DFT results

Compound  Symmetry  System  Theory  Remark  Surface energy [J/m²]
yttrium orthoniobate (YNbO<sub>4</sub>)  P2/c, #13  (001) surface, 10.6-Å-thick slab  DFT (LDA)  doubtful: it includes the strain energy of another functional's geometry  1.38
Ti<sub>5</sub>VN<sub>6</sub>  C2/m, #12  (100) surface, 6.3-Å-thick slab  DFT-PBEsol  -  1.35
scandium orthoaluminate (ScAlO<sub>3</sub>)  R3c, #161  (11-20) surface, 10.1-Å-thick slab  DFT-PBEsol  -  1.62
cobalt disilicide (CoSi<sub>2</sub>)  P4/mmm, #123  (110) surface, 3.8-Å-thick slab  PET-OMat-S (machine-learned potential)  -  1.35
lithium bismuthate (LiBiO<sub>3</sub>)  R-3c, #167  (11-20) surface, 5.4-Å-thick slab  DFT (LDA)  doubtful: it includes the strain energy of another functional's geometry  1.28
L12 Pd3Sn  Pm-3m  (111) surface, 4.7 Å film  PET-MAD-S 1.6 (machine-learned potential)  -  1.26
half-Heusler ScAuSn  -  (110) surface, 11.5-Å-thick slab  SevenNet-l3i5 (machine-learned potential)  -  0.79
Al<sub>3</sub>InN<sub>4</sub>  Cm, #8  (010) surface, 8.0-Å-thick slab  WC  doubtful: it includes the strain energy of another functional's geometry  1.95
FeCo<sub>4</sub>  I4/mmm, #139  (110) surface, 5.3-Å-thick slab  SevenNet-0 (machine-learned potential)  -  2.37
NiAs-type SnCu  P63/mmc  (10-10) surface, 7.1 Å film  PBE+D3(BJ)  -  1.21
Hf<sub>2</sub>Zr<sub>3</sub>N<sub>5</sub>  C2/m, #12  (100) surface, 13.9-Å-thick slab  r2SCAN+SOC  doubtful: it includes the strain energy of another functional's geometry  2.65
rock-salt magnesium selenide  -  (001) surface, 8.2-Å-thick slab  revPBE  -  0.27